Computed values

We ran r²SCAN+U on monoclinic LiCoWCl₆ (#3) and found that its magnetic moment per atom is 0.0 μB per atom.
When hexagonal thallium(I) orthoborate (#176) is calculated with HSEsol, the magnetic moment per atom is 0.0 μB per atom.
When rhombohedral mercuric oxide (#148) is calculated with r²SCAN+rVV10, the magnetic moment per atom is 0.0 μB per atom.
When Sr3Zn5 (Fdd2) is calculated with DFT-r2SCAN, the magnetic moment per atom is 0.0 μB per atom.
We ran DFT-r2SCAN on orthorhombic HfNb₂B₄ (#71) and found that its magnetic moment per atom is 0.0 μB per atom.
We ran DFT-HSE06 on LiCu3ZrS4 (P-43m) and found that its magnetic moment per atom is 0.0 μB per atom.
When monoclinic ZnSbO₂F (#4) is calculated with HSE06+D3, the magnetic moment per atom is 0.0 μB per atom.
When tetragonal ordered Ba₀.₅Sr₀.₅Rh₂As₂ (#123) is calculated with DFT-r2SCAN, the magnetic moment per atom is 0.0 μB per atom.
We ran DFT-r2SCAN on Mn3SiN4 (I-4m2) and found that its magnetic moment per atom is 0.0 μB per atom.
When Ni2Te (Cmcm) is calculated with r²SCAN+rVV10 (remark: the magnetic order is undecided), the magnetic moment per atom is 0.0 μB per atom.
We ran r²SCAN+U on tetragonal SrAcMnFeO₆ (#129) and found that its magnetic moment per atom is 0.8 μB per atom.
When hexagonal LaAuTe (#194) is calculated with DFT-PBE, the magnetic moment per atom is 0.0 μB per atom.